Computed values

Task: estimate the r²SCAN result for ScIrAs (space group Pnma).
Answer: bulk modulus B0 155 GPa

Q: What does rev-vdW-DF2 give for Ba2PoI2 (space group R-3m, No. 166)?
A: The magnetic moment is 0.00 μ_B/atom.